[r2SCAN] Cs3B6H12Se4Br in P6_3mc, hexagonal: elastic stiffness constant C11 = 22.0 GPa, elastic stiffness constant C12 = 6.3 GPa, elastic stiffness constant C13 = 7.5 GPa, elastic stiffness constant C33 = 26.6 GPa, elastic stiffness constant C44 = 7.8 GPa
[r2SCAN] FeSeS in Pmn2_1, orthorhombic: elastic stiffness constant C44 = 129 GPa, elastic stiffness constant C55 = 127 GPa, elastic stiffness constant C66 = 90.3 GPa
[r2SCAN] BiMg2SbO6 in R3, rhombohedral: elastic stiffness constant C11 = 252 GPa, elastic stiffness constant C12 = 107 GPa, elastic stiffness constant C13 = 81.3 GPa, elastic stiffness constant C33 = 193 GPa, elastic stiffness constant C44 = 69.0 GPa, elastic stiffness constant C14 = 5.4 GPa
[r²SCAN+rVV10 and HSE06] Ni(O2)2F2 in Pca21: elastic stiffness constant C44 = 4.7 GPa, elastic stiffness constant C55 = 9.6 GPa, elastic stiffness constant C66 = 5.7 GPa
[r²SCAN+rVV10 and r²SCAN] HgAsP in R3m, rhombohedral: elastic stiffness constant C11 = 100 GPa, elastic stiffness constant C12 = 23.2 GPa, elastic stiffness constant C13 = 11.2 GPa, elastic stiffness constant C33 = 29.3 GPa, elastic stiffness constant C44 = 4.3 GPa, elastic stiffness constant C14 = 0.7 GPa
[r2SCAN] K2Be2Si6O15 in Cmc21: elastic stiffness constant C44 = 38.1 GPa, elastic stiffness constant C55 = 67.5 GPa, elastic stiffness constant C66 = 39.9 GPa
[r²SCAN+rVV10 and r²SCAN] SrB2Se6 in Cmc2_1, orthorhombic: elastic stiffness constant C44 = 7.0 GPa, elastic stiffness constant C55 = 5.1 GPa, elastic stiffness constant C66 = 29.8 GPa
[r²SCAN+U and HSE06] Co3FeSe4 in Cm, monoclinic: elastic stiffness constant C44 = 21.0 GPa, elastic stiffness constant C55 = 20.6 GPa, elastic stiffness constant C66 = 18.3 GPa
[r2SCAN] CuAu-ordered Ga2AsP in P-4m2: elastic stiffness constant C11 = 159 GPa, elastic stiffness constant C12 = 25.7 GPa, elastic stiffness constant C13 = 55.2 GPa, elastic stiffness constant C33 = 130 GPa, elastic stiffness constant C44 = 66.1 GPa, elastic stiffness constant C66 = 37.1 GPa
[r2SCAN] PbB2O3F2 in P31m, trigonal: elastic stiffness constant C11 = 239 GPa, elastic stiffness constant C12 = 57.4 GPa, elastic stiffness constant C13 = 21.1 GPa, elastic stiffness constant C33 = 86.1 GPa, elastic stiffness constant C44 = 38.5 GPa, elastic stiffness constant C15 = 7.3 GPa
[r²SCAN+rVV10 and r²SCAN] Ag2CdSnSe2S2 in C2: elastic stiffness constant C46 = -1.8 GPa
[r²SCAN and HSE06] Ba2CuSi2O7 in P-42_1m, tetragonal: elastic stiffness constant C11 = 166 GPa, elastic stiffness constant C12 = 77.6 GPa, elastic stiffness constant C13 = 62.7 GPa, elastic stiffness constant C33 = 120 GPa, elastic stiffness constant C44 = 39.5 GPa, elastic stiffness constant C66 = 56.1 GPa
[r²SCAN+rVV10 and r²SCAN] ZnTe in F-43m: elastic stiffness constant C11 = 73.8 GPa, elastic stiffness constant C12 = 41.6 GPa, elastic stiffness constant C44 = 34.0 GPa [experiment: C11 = 71.5 GPa (cubic, single crystal, 298 K), C12 = 40.7 GPa (cubic), C44 = 31.3 GPa (298 K)]
[r2SCAN] Zn2SnSiN4 in I-4, tetragonal: elastic stiffness constant C16 = -1.8 GPa
[r²SCAN+U and HSE06] CsVO(PO4) in P2_12_12_1, orthorhombic: elastic stiffness constant C44 = 15.9 GPa, elastic stiffness constant C55 = 22.0 GPa, elastic stiffness constant C66 = 11.9 GPa
[r²SCAN+rVV10 and r²SCAN] HgZn3Se4 in Pmn2_1, orthorhombic: elastic stiffness constant C11 = 96.3 GPa, elastic stiffness constant C12 = 51.0 GPa, elastic stiffness constant C13 = 40.5 GPa, elastic stiffness constant C22 = 96.4 GPa, elastic stiffness constant C23 = 40.3 GPa, elastic stiffness constant C33 = 119 GPa
[r2SCAN] Na6Pb3P4S16 in R3m, rhombohedral: elastic stiffness constant C11 = 46.4 GPa, elastic stiffness constant C12 = 17.6 GPa, elastic stiffness constant C13 = 13.7 GPa, elastic stiffness constant C33 = 41.3 GPa, elastic stiffness constant C44 = 13.5 GPa, elastic stiffness constant C14 = -2.0 GPa
[r²SCAN+U and HSE06] Li2CoSiO4 in Pna21: elastic stiffness constant C44 = 50.5 GPa, elastic stiffness constant C55 = 42.0 GPa, elastic stiffness constant C66 = 47.8 GPa
[r²SCAN+rVV10 and r²SCAN] CaMgP2Se6 in R3, rhombohedral: elastic stiffness constant C15 = 3.7 GPa
[r2SCAN] HfW2O8 in P2_13, cubic: elastic stiffness constant C11 = 161 GPa, elastic stiffness constant C12 = 74.4 GPa, elastic stiffness constant C44 = 29.5 GPa
[r2SCAN] Cu2CdGeSeS3 in Cm: elastic stiffness constant C46 = -0.2 GPa
[r²SCAN+rVV10 and r²SCAN] CIPS (CuInP2S6): elastic stiffness constant C44 = 8.9 GPa, elastic stiffness constant C55 = 8.4 GPa, elastic stiffness constant C66 = 40.9 GPa, elastic stiffness constant C15 = -1.0 GPa, elastic stiffness constant C25 = 1.6 GPa, elastic stiffness constant C35 = -1.1 GPa
[r2SCAN] AlAsO4 in I-4: elastic stiffness constant C11 = 59.0 GPa, elastic stiffness constant C12 = -14.0 GPa, elastic stiffness constant C13 = 17.8 GPa, elastic stiffness constant C33 = 52.4 GPa, elastic stiffness constant C44 = 16.2 GPa, elastic stiffness constant C66 = 19.0 GPa
[r2SCAN] Al5P3Se3 in Pmm2, orthorhombic: elastic stiffness constant C11 = 132 GPa, elastic stiffness constant C12 = 16.9 GPa, elastic stiffness constant C13 = 42.8 GPa, elastic stiffness constant C22 = 121 GPa, elastic stiffness constant C23 = 40.5 GPa, elastic stiffness constant C33 = 92.7 GPa
[r2SCAN] SrGe3S4 in Pm, monoclinic: elastic stiffness constant C46 = -0.3 GPa
[r2SCAN] BaSrW2O8 in I-4m2, tetragonal: elastic stiffness constant C11 = 115 GPa, elastic stiffness constant C12 = 21.5 GPa, elastic stiffness constant C13 = 36.4 GPa, elastic stiffness constant C33 = 140 GPa, elastic stiffness constant C44 = 17.6 GPa, elastic stiffness constant C66 = 2.6 GPa
[r2SCAN] CaLaMgNbO6 in Cm, monoclinic: elastic stiffness constant C11 = 254 GPa, elastic stiffness constant C12 = 85.3 GPa, elastic stiffness constant C13 = 105 GPa, elastic stiffness constant C22 = 268 GPa, elastic stiffness constant C23 = 91.9 GPa, elastic stiffness constant C33 = 290 GPa
[r²SCAN+rVV10 and r²SCAN] beta-SeO2: elastic stiffness constant C11 = 148 GPa, elastic stiffness constant C12 = 13.8 GPa, elastic stiffness constant C13 = 8.0 GPa, elastic stiffness constant C22 = 53.1 GPa, elastic stiffness constant C23 = 22.4 GPa, elastic stiffness constant C33 = 30.3 GPa
[r2SCAN] Al2CS in I-42d: elastic stiffness constant C11 = 187 GPa, elastic stiffness constant C12 = 85.4 GPa, elastic stiffness constant C13 = 91.4 GPa, elastic stiffness constant C33 = 182 GPa, elastic stiffness constant C44 = 104 GPa, elastic stiffness constant C66 = 93.6 GPa
[r²SCAN+rVV10 and r²SCAN] chalcopyrite CdSiSb2: elastic stiffness constant C11 = 79.2 GPa, elastic stiffness constant C12 = 40.6 GPa, elastic stiffness constant C13 = 43.3 GPa, elastic stiffness constant C33 = 71.0 GPa, elastic stiffness constant C44 = 35.1 GPa, elastic stiffness constant C66 = 32.8 GPa
[r2SCAN] Mg2CdO3 in Cc, monoclinic: elastic stiffness constant C11 = 191 GPa, elastic stiffness constant C12 = 94.8 GPa, elastic stiffness constant C13 = 72.7 GPa, elastic stiffness constant C22 = 190 GPa, elastic stiffness constant C23 = 76.3 GPa, elastic stiffness constant C33 = 196 GPa
[r2SCAN] InAl2N3 in Cc, monoclinic: elastic stiffness constant C46 = -43.1 GPa